Calculated properties

| crystal | symmetry | functional | m_h* (harmonic average over directions) [m0] | polycrystalline shear modulus in the Voigt-Reuss-Hill approximation [GPa] | isotropic Young's modulus in the Voigt–Reuss–Hill (VRH) scheme [GPa] | Γ-point frequency of the computational cell's topmost phonon branch [cm-1] |
|---|---|---|---|---|---|---|
| InGaAl₂O₆ | Cm, monoclinic | DFT-LDA | 1.032 | 41.67 | 114.3 | 849.9 |